We ran r²SCAN on CoNi₃GeSi₃ (No. 6) and found that its near-Fermi-level density of states (DOS, window half-width ≈ 0.4 eV) is 0.282 states/eV per atom. We ran GGA-PBE on ZrW3O8 (P1) and found that its near-Fermi-level density of states (DOS, window half-width ≈ 0.4 eV) is 0.431 states/eV per atom. When a neutral Oᵢ center in ordered Hf₀.₅Ti₀.₅Se₂ (No. 164) (24-atom cell) is calculated with r2SCAN+D3(BJ), the near-Fermi-level density of states (DOS, window half-width ≈ 0.4 eV) is 0.244 states/eV per atom. When BaZrAl₄Si₄ (No. 10) is calculated with vdW-DF-C09 (remark: doubtful: the k-mesh, or the interpolation on it, may be too coarse), the near-Fermi-level density of states (DOS, window half-width ≈ 0.4 eV) is 0.362 states/eV per atom.